Mn on Si's site in diamond cubic Si (Fd-3m) (in its lowest form at each charge) was studied in r²SCAN, where its lowest principal value of the defect elastic dipole, q = -1, Fermi energy at the valence-band maximum (expansion positive) equals -2.6 eV, its intermediate principal value of the elastic dipole tensor (positive = expansive) for charge state -1, Fermi level at the VBM equals 4.5 eV and its largest principal value of the elastic dipole tensor in charge state -1 with the Fermi level at the VBM (positive for lattice expansion) equals 4.5 eV.

Within HSE, interstitial C in β-Ga2O3 (most stable geometry for each charge state) (remark: not checked against measurements) is found to have a lowest principal value of the defect elastic dipole, q = +4, Fermi energy at the valence-band maximum (expansion positive) of 7.1 eV, an intermediate principal value of the elastic dipole tensor (positive = expansive) for charge state +4, Fermi level at the VBM of 21.0 eV and a largest principal value of the elastic dipole tensor in charge state +4 with the Fermi level at the VBM (positive for lattice expansion) of 26.2 eV.

A N-on-O substitution in low quartz (SiO2) (most stable geometry for each charge state) was studied in HSE (remark: the supercell may bias an open shell's anisotropy; not checked against measurements), where its lowest principal value of the force dipole tensor at defect charge q = 0 (positive when it dilates the crystal) equals -0.4 eV, its median of the three elastic dipole tensor eigenvalues for the defect with charge 0 (positive when the crystal tends to expand) equals 0.3 eV and its largest principal value of the elastic dipole tensor in charge state 0 (positive for lattice expansion) equals 1.7 eV.

A Zr-on-Ga substitution in wurtzite GaN (most stable geometry for each charge state) was studied in HSE (remark: not checked against measurements), where its lowest principal value of the defect elastic dipole, q = +1, Fermi energy at the valence-band maximum (expansion positive) equals 5.5 eV, its intermediate principal value of the elastic dipole tensor (positive = expansive) for charge state +1, Fermi level at the VBM equals 11.7 eV and its largest principal value of the elastic dipole tensor in charge state +1 with the Fermi level at the VBM (positive for lattice expansion) equals 11.7 eV.

Within r²SCAN, interstitial F neighboring interstitial O in zincblende Si0.5Ge0.5 (ordered alloy, ground-state structure in each charge state) (remark: not checked against measurements) is found to have a lowest principal value of the defect elastic dipole, q = +1, Fermi energy at the valence-band maximum (expansion positive) of 7.0 eV, an intermediate principal value of the elastic dipole tensor (positive = expansive) for charge state +1, Fermi level at the VBM of 13.0 eV and a largest principal value of the elastic dipole tensor in charge state +1 with the Fermi level at the VBM (positive for lattice expansion) of 16.6 eV.

Within DD-r²SCAN, interstitial H next to interstitial O in 4H-SiC (P63mc) (in its lowest form at each charge) (remark: not checked against measurements) is found to have a lowest principal value of the defect elastic dipole, q = -1, Fermi energy at the valence-band maximum (expansion positive) of 9.1 eV, an intermediate principal value of the elastic dipole tensor (positive = expansive) for charge state -1, Fermi level at the VBM of 13.6 eV and a largest principal value of the elastic dipole tensor in charge state -1 with the Fermi level at the VBM (positive for lattice expansion) of 32.8 eV.

N on O's site next to N on O's site in hexagonal La2O3 (P-3m1) (in its lowest form at each charge) was studied in HSE (remark: the supercell may bias an open shell's anisotropy; not checked against measurements), where its lowest principal value of the defect elastic dipole, q = +2, Fermi energy at the valence-band maximum (expansion positive) equals 11.6 eV, its intermediate principal value of the elastic dipole tensor (positive = expansive) for charge state +2, Fermi level at the VBM equals 12.0 eV and its largest principal value of the elastic dipole tensor in charge state +2 with the Fermi level at the VBM (positive for lattice expansion) equals 13.3 eV.

Within r²SCAN, a B-on-Mg substitution in rocksalt MgO (most stable geometry for each charge state) (remark: the supercell may bias an open shell's anisotropy; not checked against measurements) is found to have a lowest principal value of the force dipole tensor at defect charge q = 0 (positive when it dilates the crystal) of -0.5 eV, a median of the three elastic dipole tensor eigenvalues for the defect with charge 0 (positive when the crystal tends to expand) of -0.5 eV and a largest principal value of the elastic dipole tensor in charge state 0 (positive for lattice expansion) of 8.5 eV.

Within r²SCAN, a Fe-on-Ni substitution in MnP-type NiSi (remark: not checked against measurements) is found to have a P_min, lowest principal value of the elastic dipole tensor P_ij (P > 0 for expansion) of -2.3 eV, an intermediate eigenvalue of the elastic dipole tensor (positive for lattice expansion) of -2.2 eV and a P_1 (elastic dipole principal values ordered P_1 ≥ P_2 ≥ P_3, positive for dilatation of the crystal) of 1.8 eV.

Within DD-r²SCAN, Hf on In's site next to interstitial O in InGaZnO4 (P2/m) (with its cations ordered, in its lowest form at each charge) (remark: the supercell may bias an open shell's anisotropy; not checked against measurements) is found to have a lowest principal value of the defect elastic dipole, q = +2, Fermi energy at the valence-band maximum (expansion positive) of 4.3 eV, an intermediate principal value of the elastic dipole tensor (positive = expansive) for charge state +2, Fermi level at the VBM of 12.4 eV and a largest principal value of the elastic dipole tensor in charge state +2 with the Fermi level at the VBM (positive for lattice expansion) of 27.9 eV.

An Al-on-Zr substitution neighboring interstitial H in ordered Hf0.5Zr0.5O2 (Pc, No. 7) (ordered alloy, ground-state structure in each charge state) was studied in DD-r²SCAN (remark: not checked against measurements), where its lowest principal value of the defect elastic dipole, q = -2, Fermi energy at the valence-band maximum (expansion positive) equals -5.2 eV, its intermediate principal value of the elastic dipole tensor (positive = expansive) for charge state -2, Fermi level at the VBM equals -2.5 eV and its largest principal value of the elastic dipole tensor in charge state -2 with the Fermi level at the VBM (positive for lattice expansion) equals 11.8 eV.

Within HSE, a Hg-on-Hf substitution in monoclinic HfO2 (P21/c, No. 14) (most stable geometry for each charge state) (remark: not checked against measurements) is found to have a lowest principal value of the defect elastic dipole, q = -2, Fermi energy at the valence-band maximum (expansion positive) of 8.7 eV, an intermediate principal value of the elastic dipole tensor (positive = expansive) for charge state -2, Fermi level at the VBM of 13.4 eV and a largest principal value of the elastic dipole tensor in charge state -2 with the Fermi level at the VBM (positive for lattice expansion) of 20.0 eV.

Interstitial H neighboring a N interstitial in wurtzite AlN (most stable geometry for each charge state) was studied in r²SCAN (remark: not checked against measurements), where its lowest principal value of the defect elastic dipole, q = -2, Fermi energy at the valence-band maximum (expansion positive) equals 4.0 eV, its intermediate principal value of the elastic dipole tensor (positive = expansive) for charge state -2, Fermi level at the VBM equals 25.0 eV and its largest principal value of the elastic dipole tensor in charge state -2 with the Fermi level at the VBM (positive for lattice expansion) equals 25.1 eV.

Within r²SCAN, a Ge-on-Al substitution in alpha-Al2O3 (R-3c, No. 167) (most stable geometry for each charge state) (remark: not checked against measurements) is found to have a lowest principal value of the defect elastic dipole, q = -1, Fermi energy at the valence-band maximum (expansion positive) of 9.0 eV, an intermediate principal value of the elastic dipole tensor (positive = expansive) for charge state -1, Fermi level at the VBM of 25.7 eV and a largest principal value of the elastic dipole tensor in charge state -1 with the Fermi level at the VBM (positive for lattice expansion) of 25.7 eV.

A substitutional W dopant in diamond (C) (most stable geometry for each charge state) was studied in HSE, where its lowest principal value of the defect elastic dipole, q = +1, Fermi energy at the valence-band maximum (expansion positive) equals 39.8 eV, its intermediate principal value of the elastic dipole tensor (positive = expansive) for charge state +1, Fermi level at the VBM equals 39.8 eV and its largest principal value of the elastic dipole tensor in charge state +1 with the Fermi level at the VBM (positive for lattice expansion) equals 51.5 eV.

Interstitial Na in zincite (ZnO) (most stable configuration on the diffusion path) was studied in HSE (remark: a rival form or path lies close; not checked against measurements), where its lowest principal value of the defect elastic dipole, q = +1, Fermi energy at the valence-band maximum (expansion positive) equals 7.0 eV, its intermediate principal value of the elastic dipole tensor (positive = expansive) for charge state +1, Fermi level at the VBM equals 11.0 eV and its largest principal value of the elastic dipole tensor in charge state +1 with the Fermi level at the VBM (positive for lattice expansion) equals 11.0 eV.

Within GGA-PBEsol, interstitial S in diamond-cubic Ge (most stable configuration on the diffusion path) (remark: the same calculation in r2SCAN missed its lab check) is found to have a lowest principal value of the force dipole tensor at defect charge q = 0 (positive when it dilates the crystal) of 3.6 eV, a median of the three elastic dipole tensor eigenvalues for the defect with charge 0 (positive when the crystal tends to expand) of 5.2 eV and a largest principal value of the elastic dipole tensor in charge state 0 (positive for lattice expansion) of 20.2 eV.

An Al-on-Co substitution neighboring a Co vacancy in fluorite-type CoSi2 (Fm-3m, No. 225) (most stable configuration on the diffusion path) was studied in r²SCAN (remark: a rival form or path lies close; not checked against measurements), where its P_min, lowest principal value of the elastic dipole tensor P_ij (P > 0 for expansion) equals 4.0 eV, its intermediate eigenvalue of the elastic dipole tensor (positive for lattice expansion) equals 8.2 eV and its P_1 (elastic dipole principal values ordered P_1 ≥ P_2 ≥ P_3, positive for dilatation of the crystal) equals 8.7 eV.

A C-on-N substitution in sinoite (Si2N2O) (most stable geometry for each charge state) was studied in DD-r²SCAN (remark: not checked against measurements), where its lowest principal value of the defect elastic dipole, q = +1, Fermi energy at the valence-band maximum (expansion positive) equals -0.9 eV, its intermediate principal value of the elastic dipole tensor (positive = expansive) for charge state +1, Fermi level at the VBM equals 1.4 eV and its largest principal value of the elastic dipole tensor in charge state +1 with the Fermi level at the VBM (positive for lattice expansion) equals 5.6 eV.

Interstitial La in beta-Si3N4 (P63/m) (in the lowest form on its migration path) was studied in r²SCAN (remark: not checked against measurements), where its lowest principal value of the defect elastic dipole, q = +3, Fermi energy at the valence-band maximum (expansion positive) equals -2.5 eV, its intermediate principal value of the elastic dipole tensor (positive = expansive) for charge state +3, Fermi level at the VBM equals 22.8 eV and its largest principal value of the elastic dipole tensor in charge state +3 with the Fermi level at the VBM (positive for lattice expansion) equals 22.8 eV.

Within r²SCAN, S on Sc's site in L12 Al3Sc (Pm-3m) (remark: not checked against measurements) is found to have a P_min, lowest principal value of the elastic dipole tensor P_ij (P > 0 for expansion) of -0.5 eV, an intermediate eigenvalue of the elastic dipole tensor (positive for lattice expansion) of 6.0 eV and a P_1 (elastic dipole principal values ordered P_1 ≥ P_2 ≥ P_3, positive for dilatation of the crystal) of 6.0 eV.

Within HSE, interstitial Cu in bixbyite In2O3 (Ia-3, No. 206) (most stable configuration on the diffusion path) (remark: a rival form or path lies close; the supercell may bias an open shell's anisotropy; not checked against measurements) is found to have a lowest principal value of the defect elastic dipole, q = +2, Fermi energy at the valence-band maximum (expansion positive) of 3.5 eV, an intermediate principal value of the elastic dipole tensor (positive = expansive) for charge state +2, Fermi level at the VBM of 8.8 eV and a largest principal value of the elastic dipole tensor in charge state +2 with the Fermi level at the VBM (positive for lattice expansion) of 13.6 eV.

Within GGA-PBEsol, an Al-vacancy complex in fcc Cu (most stable configuration on the diffusion path) (remark: a rival form or path lies close; this method missed its lab check) is found to have a P_min, lowest principal value of the elastic dipole tensor P_ij (P > 0 for expansion) of -2.1 eV, an intermediate eigenvalue of the elastic dipole tensor (positive for lattice expansion) of -1.7 eV and a P_1 (elastic dipole principal values ordered P_1 ≥ P_2 ≥ P_3, positive for dilatation of the crystal) of -1.0 eV.

Interstitial In in hafnon (HfSiO4) (most stable configuration on the diffusion path) was studied in GGA-PBEsol (remark: a rival form or path lies close; not checked against measurements), where its lowest principal value of the defect elastic dipole, q = +3, Fermi energy at the valence-band maximum (expansion positive) equals 19.1 eV, its intermediate principal value of the elastic dipole tensor (positive = expansive) for charge state +3, Fermi level at the VBM equals 23.5 eV and its largest principal value of the elastic dipole tensor in charge state +3 with the Fermi level at the VBM (positive for lattice expansion) equals 34.7 eV.